DFT results

Task: estimate the r2SCAN+rVV10 result for the neutral V_{Se} defect (site 5 of 7) in Mo4Se7Te (Pm, monoclinic) (24-atom supercell, elemental reference states) (remark: doubtful: it includes the strain energy of another functional's geometry).
Answer: formation energy E_f 3.17 eV

Task: estimate the r2SCAN+D3(BJ) result for the neutral Si_{C} defect in Si2CGe (P3m1, trigonal) (36-atom supercell, elemental reference states) (remark: doubtful: it includes the strain energy of another functional's geometry).
Answer: formation energy E_f -0.53 eV

Task: estimate the MACE-MPA-0 (machine-learned potential) result for a neutral N vacancy (next to 6 Sc) in Sc4AlN5 (C2/m) (30-atom cell, from the pure elements).
Answer: formation energy E_f 3.54 eV

Q: What does revPBE give for a neutral Te-on-Ga antisite in rock-salt GaTe (Fm-3m) (32-atom cell, Ga-rich) (remark: doubtful: it includes the strain energy of another functional's geometry)?
A: The formation energy E_f is 1.60 eV.

Q: What does DFT-LDA give for the neutral In_{Ga} defect in In2GaAsSb2 (Pmn2_1, orthorhombic) (24-atom supercell, elemental reference states) (remark: doubtful: it includes the strain energy of another functional's geometry)?
A: The formation energy E_f is 0.08 eV.

Task: estimate the PBE+D3(BJ) result for the neutral V_{In} defect in InGaSe2 (P-6m2, hexagonal) (32-atom supercell, elemental reference states).
Answer: formation energy E_f 2.58 eV

Task: estimate the GGA-PBE result for the neutral Li_{i} defect in Ga3AlAs4 (Pm, monoclinic) (32-atom supercell, elemental reference states).
Answer: formation energy E_f 0.19 eV

Q: What does PBEsol+D3 give for the neutral V_{Ga} defect in AlGaN2 (P-4m2, tetragonal) (32-atom supercell, elemental reference states) (remark: doubtful: it includes the strain energy of another functional's geometry)?
A: The formation energy E_f is 7.27 eV.

Q: What does GGA-PBEsol give for the neutral V_{O} defect (4-fold site) in Hf2ZrTiO8 (I-42m, tetragonal) (24-atom supercell, elemental reference states)?
A: The formation energy E_f is 5.71 eV.

Task: estimate the MACE-MPA-0 (machine-learned potential) result for the neutral As_{Cr} defect in LaCrAsS (P4/nmm, tetragonal) (32-atom supercell, elemental reference states).
Answer: formation energy E_f 0.13 eV

Q: What does GGA-PBE give for the neutral Hf_{Sb} defect in SrHfSb2Te2 (P4mm, tetragonal) (24-atom supercell, elemental reference states)?
A: The formation energy E_f is 0.09 eV.

Task: estimate the GGA-PBEsol result for a neutral Zn vacancy (site 3 of 3) in MgZn3O4 (Cm) (under -2.4% of biaxial strain in the (11-20) plane, 32-atom cell, from the pure elements).
Answer: formation energy E_f 5.64 eV

Task: estimate the r2SCAN+rVV10 result for the neutral Sn_{Co} defect in Heusler TiCo2Sn (Fm-3m, cubic) (32-atom supercell, elemental reference states) (remark: doubtful: it includes the strain energy of another functional's geometry).
Answer: formation energy E_f 4.07 eV

Q: What does PBEsol+D3(BJ) give for the neutral V_{In} defect (site 1 of 3) in In3Al2P3As2 (Cm, monoclinic) (30-atom supercell, elemental reference states) (remark: doubtful: it includes the strain energy of another functional's geometry)?
A: The formation energy E_f is 3.90 eV.

Task: estimate the DFT-LDA result for a neutral Ag-on-Na antisite in NaAgSe (P4/nmm) (24-atom cell, from the pure elements) (remark: doubtful: it includes the strain energy of another functional's geometry).
Answer: formation energy E_f 1.90 eV

Q: What does MACE-MPA-0 (machine-learned potential) give for the neutral V_{O} defect (site 3 of 3) in o-P2O5 (P-rich environment, 42 atoms per supercell)?
A: The formation energy E_f is 1.96 eV.

Q: What does GGA-PBEsol give for the neutral V_{Ta} defect (6-fold site) in TaMoN2 (P3, trigonal) (36-atom supercell, elemental reference states)?
A: The formation energy E_f is 1.28 eV.

Q: What does GGA-PBE give for the neutral V_{O} defect (6-fold site) in hexagonal La2O3 (30-atom supercell at +1.5% equibiaxial strain parallel to (0001), La-rich growth conditions) (remark: doubtful: it includes the strain energy of another functional's geometry)?
A: The formation energy E_f is 0.53 eV.

Q: What does GGA-PBE give for a neutral S vacancy (site 2 of 2) in Pb4S2SeTe (P2/m) (32-atom cell, from the pure elements) (remark: doubtful)?
A: The formation energy E_f is 2.03 eV.

Q: What does GGA-PBEsol give for the neutral V_{Ge} defect (site 1 of 2) in Ge (P4_32_12, tetragonal) (24-atom supercell, elemental reference states) (remark: doubtful: it includes the strain energy of another functional's geometry)?
A: The formation energy E_f is 2.08 eV.

Q: What does r2SCAN+rVV10 give for a neutral Zn-on-Mg antisite (site 3 of 3) in Mg2ZnO3 (P2/m) (48-atom cell, from the pure elements) (remark: doubtful: it includes the strain energy of another functional's geometry)?
A: The formation energy E_f is 2.94 eV.

Task: estimate the GGA-PBEsol result for the neutral V_{O} defect (3-fold site) in InCu7O4 (P2/m, monoclinic) (24-atom supercell, elemental reference states) (remark: doubtful).
Answer: formation energy E_f 2.35 eV

Q: What does GGA-PBE give for the neutral Sn_{Ge} defect (next to 1 Si and 3 Sn) in Sn3Ge2Si11 (Cm, monoclinic) (48-atom supercell, elemental reference states)?
A: The formation energy E_f is 0.60 eV.

Task: estimate the GGA-PBE result for the neutral Ta_{i} defect in Li3TaO4 (Pmn2_1, orthorhombic) (32-atom supercell, elemental reference states) (remark: doubtful: it includes the strain energy of another functional's geometry).
Answer: formation energy E_f 6.42 eV

Q: What does MACE-MPA-0 (machine-learned potential) give for the neutral V_{Co} defect in Co3Fe (Pm-3m, cubic) (Co-rich environment, 32 atoms per supercell)?
A: The formation energy E_f is 1.64 eV.

Task: estimate the GGA-PBEsol result for the neutral V_{Si} defect in NbSiP (P4/nmm, tetragonal) (24-atom supercell, elemental reference states).
Answer: formation energy E_f 1.86 eV

Task: estimate the PET-OMat-S (machine-learned potential) result for the neutral Co_{Ni} defect (site 1 of 2) in CoNiSi4 (Imma, orthorhombic) (24-atom supercell, elemental reference states).
Answer: formation energy E_f -0.20 eV

Q: What does GGA-PBE give for a neutral N vacancy (site 2 of 3) in YSc4N5 (R-3m) (30-atom cell, from the pure elements) (remark: doubtful: it includes the strain energy of another functional's geometry)?
A: The formation energy E_f is 3.15 eV.

Q: What does GGA-PBEsol give for the neutral Si_{Mg} defect in BaMg2Zn2Si3 (P-4m2, tetragonal) (32-atom supercell, elemental reference states)?
A: The formation energy E_f is 0.63 eV.

Q: What does GGA-PBE give for the neutral O_{i} defect in rutile VO2 (O-rich environment, 24 atoms per supercell) (remark: doubtful: it includes the strain energy of another functional's geometry)?
A: The formation energy E_f is 2.55 eV.

Q: What does GGA-PBEsol give for the neutral Zr_{i} defect in HfZr2TiO8 (I-4, tetragonal) (24-atom supercell, elemental reference states) (remark: doubtful)?
A: The formation energy E_f is 1.85 eV.

Q: What does MACE-MPA-0 (machine-learned potential) give for the neutral V_{Bi} defect (site 2 of 2) in Ag2BiO3 (Pc, monoclinic) (24-atom supercell, elemental reference states)?
A: The formation energy E_f is 4.68 eV.